According to RPBE//r2SCAN+rVV10, initially bare Ir(100), after adsorbing 6.8 H per nm² (1.18 nm² cell) (remark: r2SCAN+rVV10 missed its lab check on level shifts) has a work function shift with respect to the unmodified surface of 0.03 eV.